HSE06 + SOC gives the Ge/GaP0.5As0.5 interface, coherently strained to (110)-oriented GaAs an Ev(Ge) - Ev(GaAs0.5P0.5) of 0.745 eV, a calculated energy gap of Ge of 0.711 eV and a calculated energy gap of GaP0.5As0.5 of 1.64 eV.
HSE06 + SOC predicts that the Ga0.875In0.125N/Ga0.875Al0.125N interface, coherently strained to (10−10)-oriented GaN (remark: this method failed a lab check: barrier for holes) has an Ev(In0.125Ga0.875N) - Ev(Al0.125Ga0.875N) of 0.228 eV.
a dielectric-dependent hybrid + SOC predicts that the NaTaO3/AgTaO3 interface, coherently strained to (001)-oriented SrHf0.25Ti0.75O3 has an Ev(NaTaO3) - Ev(AgTaO3) of -0.784 eV, a calculated energy gap of NaTaO3 of 4.21 eV and a calculated energy gap of AgTaO3 of 3.28 eV.
a dielectric-dependent hybrid + SOC gives the AgTaO3/CaSnO3 interface, coherently strained to (001)-oriented GdScO3 an Ev(AgTaO3) - Ev(CaSnO3) of 1.32 eV, a calculated energy gap of AgTaO3 of 3.28 eV and a calculated energy gap of CaSnO3 of 4.95 eV.